Simulation summary

hexagonal La2O3 (P-3m1), vanadium (V, which isn't a vacancy) on La's site | r2SCAN with HSE06 band edges (remark: a charge may not be stable; a further charge may be stable; this method missed its lab check) | lowest stable net charge: -4 e